Simulation summary

At the r²SCAN ΔSCF on HSE06 geometries level, a Si atom (bonded to 3 O at 1.62 to 1.64 Å and 1 Si at 2.52 Å; 1.4 Å from the defect's centre; 3.1 Å into the amorphous SiO2 from the interface) at an O vacancy (charge 0; 2.2 Å into the amorphous SiO2 from the interface) in a stack of SiO2 on 4H-SiC(11-20) (remark: atoms' shifts narrowly missed their lab check; one small model of the interface; the frozen core made Si's shifts 12% too large in test molecules; includes this model's interface dipole) shows a ΔBE(Si 2p) vs. the interior average of defect-free 4H-SiC of 1.81 eV.